InKTe2 in I4/mcm, (1 0 0) surface, film thickness 8.6 Å | PBEsol+D3 (remark: doubtful: it includes the strain energy of another functional's geometry) | surface energy per unit area 0.4 J/m2